gaseous LuMe3, name: trimethyllutetium
functional: binary-encounter-Bethe (BEB) theory on G0W0 levels//ωB97X-D3(BJ)
remark: not checked against measurements
peak electron-impact total ionization cross section (TICS): 15.7 Å²
incident electron energy at maximum ionization cross section: 72 eV

acetylacetone (enol) adsorbed on β-Si3N4(0001) with 6.0 Si-H and 6.0 NH per nm², non-dissociative adsorption, θ = 0.67 nm⁻²
functional: ωB97M-V//r2SCAN+rVV10
remark: not checked against measurements
adsorbate binding energy Eb (more negative = stronger binding): -0.63 eV

corundum (alumina), N–Zr defect pair (NO–ZrAl), global-minimum configuration found for each charge state
functional: r2SCAN
remark: the supercell may bias an open shell's anisotropy; not checked against measurements
sensitivity of the defect formation energy to biaxial tensile strain in the (001) plane, charge state +1, electron chemical potential at the VBM: -280 meV/%
rate of change of the formation energy with uniaxial-stress tensile strain along [100], q = +1, Fermi energy at the valence band edge, lowest value over orientations: -113 meV/%
maximum strain derivative of the defect formation energy over orientations, uniaxial tension along [100], charge state +1, Fermi level at the VBM: -89 meV/%

amorphous CaMgSi2O6, reaction Si-O + HF → Si-F + H-O of one molecule with one Si-O bond, at one 1.65 Å bond picked as typical, with the attacked Si bonded to 4 O, and the leaving O to 2 Si at an angle of 121° to the bond
functional: PBE0-D3(BJ) on r2SCAN+rVV10 geometries
remark: barely checked against measurements; a learned potential made the glass; other bonds change too; probably about 0.2 eV too low, to judge by coupled cluster on molecules; the search is unsure in glasses with a metal
transition-state energy relative to the gas-phase molecule and pristine glass: 1.06 eV